Calculated properties

The recoil ejection of Cu from the surface of pristine Cu(111) after an uptake of 1.5 O atoms nm⁻² (kick along the outward normal to the Cu atom, which has 9 Cu-Cu and 1 Cu-O bonds to the surface and lies 1.09 Å below the highest atom, 0.66 nm² cell at 0 K) was studied in r²SCAN molecular dynamics (remark: this method missed its lab check on differences between elements' cohesive energies; it probably has to squeeze past another atom), where its critical recoil energy equals 6.08 eV and its threshold recoil energy divided by the unrelaxed removal energy equals 1.17.